According to rev-vdW-DF2, phosphorus interstitial in the subsurface region of ZrSi2(021) (Si-terminated) (b > a > c, P at 1.6 atoms nm⁻², most stable shallow subsurface site (≤ 2.58 Å)) (remark: a whole plane shifted sideways, so it may depend on the slab's size; metastable, as a structure with a displaced host atom lies over 1 eV lower) has a vibrational frequency of P in the fixed host (lowest of three modes) of 321 cm⁻¹, a vibrational frequency of P in the fixed host (middle of three modes) of 323 cm⁻¹ and a vibrational frequency of P in the fixed host (highest of three modes) of 410 cm⁻¹.